Calculated properties

crystal & space group & theory & result \\
\hline
SnZn$_3$SSe$_3$ & #25 & PET-MAD-S 1.6 (machine-learned potential) & V/N 24.8 Å3/atom \\
Y$_2$LuAlS$_6$ & #146 & optB88-vdW & hole effective mass m$_h$* harmonically averaged over directions 0.545 m₀ \\
LiSrRhF$_6$ & #149 & PET-MAD-S 1.6 (machine-learned potential) & K$_0$ 60 GPa \\
VRh & P4/mmm & rMS-RPBEl & heat of formation -0.43 eV atom⁻¹ \\